Task: estimate the r²SCAN+rVV10 result for P-3m1 AgScSe2(10-12) on F-43m BeSe(110).
Answer: ideal work of separation 0.35 J/m^2, shortest nearest-neighbour distance across the interface 2.27 Å and potential step due to the interface dipole -0.08 eV

Q: What does r²SCAN+rVV10 give for the interface between Co(0001) and TaN-terminated Ta2N(11−21) (remark: this method failed its lab check)?
A: The ideal work of separation is 4.26 J/m^2, the work of adhesion Wad (at most 2γ_metal) is 4.26 J/m^2 and the Young contact angle θY is 48 °.